DFT results

[DFT-r2SCAN] Ba₂PF (P4/nmm): ρ_calc = 4.67 g cm⁻³, decomposition energy (negative if stable) = 169 meV/atom, cohesive energy per atom = 4.26 eV/atom
[DFT-r2SCAN] titanium germanide Ti₅Ge (Cmcm): ρ_calc = 5.25 g cm⁻³, decomposition energy (negative if stable) = 51 meV/atom, cohesive energy per atom = 4.83 eV/atom, D(EF) = 0.73 per eV per atom
[r2SCAN+U] iron tungsten oxide Fe₃WO₆ (Ia-3): ρ_calc = 6.81 g cm⁻³, decomposition energy (negative if stable) = 143 meV/atom
[r2SCAN+rVV10] Cu3AsP (I4mm): ρ_calc = 6.60 g cm⁻³, decomposition energy (negative if stable) = 109 meV/atom, cohesive energy per atom = 3.76 eV/atom, D(EF) = 0.32 per eV per atom